{"formula": "LaYScAlO6", "sg": "R3, no. 146", "case": "-1.5% uniaxial strain along [11-20]", "xc": "GW (G0W0 from PBE)", "theoretical VBM–CBM gap [eV]": 6.37}